Simulation summary

## AlGaZnSe$_4$ (I$\bar{4}$)
DFT-r2SCAN results
remark: signs depend on the cell's orientation
piezoelectric coefficient d$_{14}$: 1.8 pC/N
piezoelectric coefficient d$_{15}$: 0.3 pC/N
piezoelectric coefficient d$_{31}$: 0.0 pC/N
piezoelectric coefficient d$_{36}$: 2.6 pC/N

## ScAgBaSe$_2$S (Cmcm), positive charge carriers (holes)
r²SCAN with spin–orbit coupling results
thermopower at 900 K for a doping level of 1e+18 cm⁻³: 632 uV/K
thermopower at 900 K for a doping level of 1e+19 cm⁻³: 437 uV/K
thermopower at 900 K for a doping level of 1e+20 cm⁻³: 252 uV/K
thermopower at 900 K for a doping level of 1e+21 cm⁻³: 114 uV/K

## red lead (Pb$_3$O$_4$), positive charge carriers (holes)
HSE06 with spin–orbit coupling results
thermopower at 600 K for a doping level of 1e+18 cm⁻³: 724 uV/K
thermopower at 600 K for a doping level of 1e+19 cm⁻³: 526 uV/K
thermopower at 600 K for a doping level of 1e+20 cm⁻³: 329 uV/K
thermopower at 600 K for a doping level of 1e+21 cm⁻³: 137 uV/K

## SrSi7P10 (P1)
HSE06 with spin–orbit coupling results
electrical conductivity per relaxation time σ/τ of the undoped material at 900 K: 0.0024 ×10¹⁸ per Ω m s

## Ti$_2$ZrO$_6$ (Cm), at T = 300 K
DFT-r2SCAN results
median MFP of heat-carrying phonons: 4.3 nm
median group velocity v$_g$ of the heat carriers: 3.5 km s⁻¹
median τ of heat-carrying phonons: 1.3 ps

## NaNbSe2 (P63/mmc)
HSE06 with spin–orbit coupling results
number density of carriers of each sign without doping at 600 K: 9.2e+15 cm^-3
number density of carriers of each sign without doping at 900 K: 4.4e+17 cm^-3

## tetradymite-type Hf$_2$PTe$_2$
PBEsol with spin–orbit coupling results
superconducting energy gap: 0.018 meV
London penetration depth λ$_L$: 61 nm
coherence length ξ: 5000 nm
electronic heat capacity coefficient renormalised by electron-phonon coupling: 5.7 mJ/(K² mol of formula units)
density of states at the Fermi level for both spins: 0.36 per eV per atom
ħΩ_p: 3.8 eV

## K$_3$BP$_2$ (C2/c)
r²SCAN+rVV10 results
one-dimensional rms displacement of K atoms at 0 K: 0.069 Å
one-dimensional rms displacement of B atoms at 0 K: 0.069 Å
one-dimensional rms displacement of P atoms at 0 K: 0.067 Å

## AlCa$_6$N$_5$ (P6$_3$/mcm)
r²SCAN with spin–orbit coupling results
remark: The undoped crystal's own electrons and holes change the coefficient by 10 μV/K or more up to 10¹⁹ per cm³ at 900 K, and the second set's often at heavier doping and lower temperature too. Those values, of which some even have their sign reversed, hang on the gap, and on giving electrons and holes the same relaxation time. r2SCAN usually makes a gap too narrow. HSE06 gives these bands a gap of 1.50 eV
Seebeck coefficient α at 600 K without doping: -651 uV/K
Seebeck coefficient α at 900 K without doping: -479 uV/K

## CaSn2O5 (P-1)
DFT-r2SCAN results
wavenumber of the most intense infrared band: 500 cm⁻¹
maximum IR mode intensity: 754 km/mol
total IR intensity: 5648 km/mol
largest ω$_{LO}$ among the polar modes: 743 cm⁻¹

## AlInO$_3$ (P6$_3$/mmc)
DFT-r2SCAN results
hole Fröhlich mass: 2.0 m_0
Fröhlich effective mass for electrons: 0.30 m_0

## Ni$_2$LaGeAs (P4/nmm)
DFT-r2SCAN results
ħΩ_p: 4.4 eV
root-mean-square Fermi velocity: 0.51 ×10⁶ m/s
density of states at the Fermi level for both spins: 0.48 per eV per atom
λ: 0.44
transport electron-phonon coupling constant: 0.46
median phonon energy weighted by α_tr²F(ω)/ω: 13 meV

## cubic hafnium(IV) nitride (I$\bar{4}$3d)
r²SCAN with spin–orbit coupling results
intrinsic thermopower at 600 K with a scattering rate proportional to the density of states: -773 uV/K
intrinsic thermopower at 900 K with a scattering rate proportional to the density of states: -557 uV/K

## ZnRu$_4$Ti$_5$ (P4/mmm)
DFT-r2SCAN results
superconducting critical temperature T$_c$ at μ* = 0.10: 0.00 K
superconducting critical temperature T$_c$ at μ* = 0.16: 0.00 K

## Mg$_2$SrN$_2$ (P$\bar{3}$m1)
DFT-r2SCAN results
one-dimensional rms displacement of Sr atoms at 0 K: 0.040 Å
one-dimensional rms displacement of Mg atoms at 0 K: 0.050 Å
one-dimensional rms displacement of N atoms at 0 K: 0.057 Å

## Mg$_2$SrAs$_2$ (P$\bar{3}$m1), positive charge carriers (holes)
r²SCAN with spin–orbit coupling results
thermopower at 600 K for a doping level of 1e+18 cm⁻³: 593 uV/K
thermopower at 600 K for a doping level of 1e+19 cm⁻³: 396 uV/K
thermopower at 600 K for a doping level of 1e+20 cm⁻³: 211 uV/K
thermopower at 600 K for a doping level of 1e+21 cm⁻³: 86 uV/K

## ZrRhBi (F-43m)
DFT-r2SCAN results
maximum Pockels coefficient r$_{max}$: 1.62 pm/V
largest product of the cubed refractive index and the Pockels coefficient: 117 pm/V
max. EO figure of merit n³r/ε$_r$ (ε$_r$ parallel to the field): 4.84 pm/V
n: 4.161

## DyAgTe2 (P-421m)
r²SCAN with spin–orbit coupling results
remark: The undoped crystal's own electrons and holes change the coefficient by 10 μV/K or more up to 10¹⁸ per cm³ at 900 K, and the second set's often at heavier doping and lower temperature too. Those values hang on the gap, and on giving electrons and holes the same relaxation time. r2SCAN usually makes a gap too narrow. In the DFT code and without spin-orbit coupling, HSE06 gives these bands a gap of 1.42 eV
electrical conductivity per relaxation time σ/τ of the undoped material at 600 K: 0.00024 ×10¹⁸ per Ω m s
electrical conductivity per relaxation time σ/τ of the undoped material at 900 K: 0.014 ×10¹⁸ per Ω m s

## HfSrN$_2$ (P4/nmm)
DFT-r2SCAN results
gravimetric heat capacity at constant volume (298 K): 0.275 J/(g K)

## AgCu$_7$ (Fm$\bar{3}$m), at T = 600 K
DFT-r2SCAN results
third- to second-order force ratio F$_3$/F$_2$ in percent at classical thermal displacements: 26
100 × τ$_{4ph}$⁻¹/τ$_{total}$⁻¹ for heat-carrying modes: 21

## AlFeMgO$_4$ (P4$_1$22)
r²SCAN+U results
one-dimensional rms displacement of Mg atoms at 298 K: 0.067 Å
one-dimensional rms displacement of Fe atoms at 298 K: 0.063 Å
one-dimensional rms displacement of Al atoms at 298 K: 0.060 Å
one-dimensional rms displacement of O atoms at 298 K: 0.066 Å

## Li4Be3(PO4)3Cl (P-43n)
DFT-r2SCAN results
remark: signs depend on the cell's orientation
linear electrooptic coefficient r41 (ionic term): -0.01 pm/V

## spinel cadmium manganite
r²SCAN+U results
net magnetic moment μ: 0.00 μB/atom

## GeS (germanium monosulfide) (P6$_3$mc)
r²SCAN+rVV10 results
remark: without LO-TO splitting
ω$_{max}$(Γ): 378 cm⁻¹